Calculated properties

## the gas-phase insertion GaF3 + SiHCl → Ga(SiHClF)F2
ωB97X-D3(BJ) results
Hirshfeld charge on the Ga in the product: 0.58 e
Hirshfeld charge on the Si in the product: 0.35 e